a-Ti0.33Si0.67/Si interface model 1 with Se_Si in plane 2 (site 1, 4 Si in the first shell) by r2SCAN (VASP, relaxed) => segregation energy from the bulk -1.17 eV, shift of the electron barrier -0.412 eV, volume added by the dopant 4.34 Å³
P for Si in plane 3 (site 2, with 1 Ge and 3 Si as neighbours) at a contact of amorphous Ti0.50(Si,Ge)0.50 on Si0.5Ge0.5, sample 4 by r2SCAN (VASP, relaxed) => segregation energy from the bulk -0.262 eV, shift of the electron barrier -0.137 eV, volume added by the dopant 8.33 Å³
S_Si defect coordinated to 2 Ge and 2 Si at site 1 in plane 1 of Si0.5Ge0.5/a-Ti0.50(Si,Ge)0.50 junction sample 11 by r2SCAN (VASP, relaxed) => segregation energy from the bulk -1.45 eV, shift of the electron barrier -0.107 eV, volume added by the dopant -0.559 Å³
As for Si in plane 4 (site 4, with 4 Si as neighbours) at a contact of amorphous Ti0.50Si0.50 on Si, sample 14 by r2SCAN (VASP, relaxed) => segregation energy from the bulk -0.299 eV, shift of the electron barrier -0.455 eV, volume added by the dopant 3.57 Å³